DFT results

Task: estimate the Meep, on r2SCAN with the gap of HSE06 result for Ir5Rh3Sb8Se6S2 (R3) (remark: a lower bound).
Answer: wire-grid extinction ratio at 365 nm 67.6 dB

Q: What does Meep, on r2SCAN with the gap of HSE06 give for AlLiSi (F-43m)?
A: The wire-grid extinction ratio at 365 nm is 50.5 dB and the wire-grid transmittance at 365 nm is 54 %.

Q: What does Meep, on r2SCAN give for In2Re7Y3 (R-3m)?
A: The wire-grid extinction ratio at 365 nm is 29.2 dB and the wire-grid transmittance at 365 nm is 66 %.

Q: What does Meep, on r2SCAN+rVV10 with the gap of HSE06 give for SnAl2CdSb4 (I-4)?
A: The wire-grid extinction ratio at 365 nm is 46.1 dB and the wire-grid transmittance at 365 nm is 57 %.

Task: estimate the Meep, on PBEsol with the gap of HSE06 result for PtOsZr2Sb2 (P-4m2) (gap: HSE06, wavelength: 365, period: 100, width: 30, height: 150).
Answer: wire-grid extinction ratio at 365 nm 52.1 dB and wire-grid transmittance at 365 nm 52 %

Task: estimate the Meep, on r2SCAN with the gap of HSE06 result for Zn3CdMg2Sr3Sb6 (P3m1).
Answer: wire-grid extinction ratio at 365 nm 64.1 dB and wire-grid transmittance at 365 nm 57 %

Q: What does Meep, on r2SCAN give for tungsten aluminium boride MAB phase?
A: The wire-grid extinction ratio at 365 nm is 59.4 dB and the wire-grid transmittance at 365 nm is 57 %.

Q: What does Meep, on r2SCAN give for Ga3PtIr (P-4c2)?
A: The wire-grid extinction ratio at 365 nm is 42.2 dB and the wire-grid transmittance at 365 nm is 62 %.